Calculated properties

With r²SCAN+rVV10 with HSE06 band edges, we obtain for CuInS2(101)/WS2(0001) a valence offset (film less substrate) of 0.0704 eV and a conduction offset (film less substrate) of -0.245 eV. Calculations on RbCl(100)/NaBr(100) with r²SCAN+rVV10 with HSE06 band edges yield a valence offset (film less substrate) of -0.612 eV and a conduction offset (film less substrate) of 0.343 eV.